Computed values

[LAK on r2SCAN geometries] rutile GeO2:Hf (P42/mnm) with Hf_Ge on 4.17% of Ge sites, 1.5×10²¹ cm⁻³, periodic charge-neutral doping, pristine r2SCAN lattice constants, SOC not included (remark: not checked against measurements): mean energy of the second-lowest Hf d level in the conduction band above the valence band edge = 6.33 eV, second-lowest Hf d resonant band minimum in the conduction band relative to the VBM = 5.59 eV, E_top(second-lowest Hf d level, in CB) − E_VBM = 6.68 eV, fractional occupation of the second-lowest Hf d level in the CB = 0.0 %, Hf character of the second-lowest Hf d resonance in the conduction band = 50 %